## α-quartz SiO2(0001) with 9.7 F per nm², etch step (*O)2SiF2 + ClF3(g) → (*O)SiF3 + *OClF2 (ClF3 breaking the Si-O back bond), 1.44 nm² slab cell
transition-state theory on ωB97M-V//r2SCAN+rVV10 results
remark: r2SCAN+rVV10 missed its lab check on barriers; a lower path may exist
log10(rate/s⁻¹) per free site, from the gas at 1 Torr and 25 °C: -20.5
log10(rate/s⁻¹) per free site, from the gas at 1 Torr and 250 °C: -11.8
log10(rate/s⁻¹) per free site, from the gas at 1 Torr and 600 °C: -7.0
log10 of the unimolecular rate constant in s⁻¹ at 25 °C, adsorbed state to transition state: -13.5
log10 of the unimolecular rate constant in s⁻¹ at 250 °C, adsorbed state to transition state: -3.3
log10 of the unimolecular rate constant in s⁻¹ at 600 °C, adsorbed state to transition state: 2.1

## free-standing rutile (P42/mnm) TiO2(001) slab with 10 cation layers, 2×2 in-plane cell, uptake of 4 H2O per face per 84 Å²
r2SCAN+rVV10 results
remark: not checked against measurements
ECN of cation layer 1 from each surface, averaged over the two sides: 4.65
ECN of cation layer 2 from each surface, averaged over the two sides: 5.3
ECN of cation layer 3 from each surface, averaged over the two sides: 5.7
ECN of cation layer 4 from each surface, averaged over the two sides: 5.8
ECN of cation layer 5 from each surface, averaged over the two sides: 5.8